{"compound": "splitting of surface-bound N2H4 into surface-bound NH2NH and one H adatom on Mo(110) with C6H5C2H5 preadsorbed at an areal density of 1.7 nm⁻²", "system": "1.75 nm² cell, PhEt: ethylbenzene", "method": "harmonic transition-state theory on optB88-vdW//rev-vdW-DF2", "remark": "the same calculation in rev-vdW-DF2 missed its lab check on clean surfaces' barriers; the search may have missed a lower arrangement of the layer; any barrier to entering the layer is left out", "decadic logarithm of the reactive sticking coefficient at 300 °C in the absence of blocking by the layer": 0.0}
{"compound": "elementary step HCN* → CH* + N* on N-covered Ru(0001) with 5.9 preadsorbed N atoms per nm²", "system": "1.02 nm² cell", "method": "harmonic transition-state theory on rev-vdW-DF2", "remark": "this method missed its lab check on clean surfaces' barriers; the barrier may be too high, as the path starts above the reactants' lowest state; any barrier to entering the layer is left out", "decadic logarithm of the reactive sticking coefficient at 300 °C in the absence of blocking by the layer": -3.6}